DFT results

With PBEsol (partly with r2SCAN force constants) + T-matrix and Boltzmann transport, we obtain for substitutional platinum (Pt_C) in cubic diamond (carbon) (charge +2, no free-carrier scattering, 1e20 defects/cm³) (remark: the same calculation in r2SCAN missed its lab check on dopants that give free carriers; from a small supercell, whose images affect the defect strongly) an average phonon-defect scattering rate at 4 THz due to the mass difference only of 38 ns⁻¹, an average phonon-defect scattering rate at 6 THz due to the mass difference only of 1500 ns⁻¹, an average phonon-defect scattering rate at 8 THz due to the mass difference only of 190 ns⁻¹, an average phonon-defect scattering rate at 12 THz due to the mass difference only of 69 ns⁻¹, an average phonon-defect scattering rate at 16 THz due to the mass difference only of 54 ns⁻¹ and an average phonon-defect scattering rate at 24 THz due to the mass difference only of 80 ns⁻¹.
With B2GP-PLYP-D3(BJ)//ωB97X-D3(BJ), we obtain for the gas-phase dissociative ionization e⁻ + MoCl4(PMe3) → MoCl4⁺ + PMe3 + 2 e⁻ (remark: not checked against measurements) a thermochemical threshold at 0 K of 10.21 eV.
With PBE0-D3(BJ), we obtain for the gas-phase reaction TiCl3(OAc) → TiCl3 + OAc (remark: not checked against measurements) a bond dissociation enthalpy (BDE) at 298 K of 371.5 kJ mol⁻¹ and a ΔS of reaction at T = 298 K and p = 1 bar of 181 J/(mol K).
Calculations on dissociative electron attachment to gas-phase WHCl yielding WCl⁻ + H with r2SCAN-D4//ωB97X-D3(BJ) (remark: not checked against measurements) yield a thermochemical threshold at 0 K of 1.67 eV.